rev-vdW-DF2 predicts that Cu(cyclo[CCHCHCHCH])(P(CH3)3) adsorbed on Al/Cu-terminated θ-CuAl2(101) has a Cu–C bond distance in the adsorbate of 2.08 angstrom and a longest carbon-carbon bond length in the adsorbate of 1.49 angstrom.

r²SCAN+rVV10 predicts that the band of the antisymmetric Si-C stretch of CH3 bonded to Si (mixed with the rock of CH3 bonded to Si; one mode per cell) at the reacting site before the step O-SiMe3* + MgCp2 → O-Mg(C5H5)* + Si(C5H5)Me3 (earlier: SiMe3(NMe2) binds at O-H and loses NMe2 as HNMe2) on α-cristobalite SiO2(101) with 4.9 single silanols per nm² (1.6 nm² cell) (remark: not checked against measurements; less sure, as it couples to atoms that were held) has an infrared intensity I$_⊥$ (per cell, field perpendicular to the surface plane) of 0.1 km/mol.

r²SCAN+rVV10 predicts that one HF molecule on unsupported monolayer 1H-MoS$_2$ with a double S vacancy spanning both faces at the shortest possible distance (at the vdW adsorption minimum) (remark: the molecule can also react with the sheet) has a distance d$_{CM}$ along the surface normal from the sheet's mid-plane to the centre of mass of 3.35 angstrom, a COM-to-defect-center distance projected onto the sheet plane of 0.06 angstrom, an angle between the line from the molecule's F to its H and the normal that points away from the sheet of 176 degrees, a net Bader charge on the molecule of -0.09 e, a minimum molecule–sheet distance d(H_mol–Mo_sheet) of 2.95 angstrom and a molecular F-H bond length of 0.944 angstrom.

BEEF-vdW on rescaled rev-vdW-DF2 geometries gives interstitial silicon just below the aluminum-terminated (110) surface of Al$_3$Ti (Si in its lowest-energy position at 2.15–5 Å depth, 1.4 atoms nm⁻²) (remark: the same calculation in rev-vdW-DF2 missed its lab check on pure metals; metastable, as a structure with a displaced host atom lies over 1 eV lower; reference state: metastable, as a structure with a displaced host atom lies lower) a ΔE vs. Si(ads) of 1.44 eV.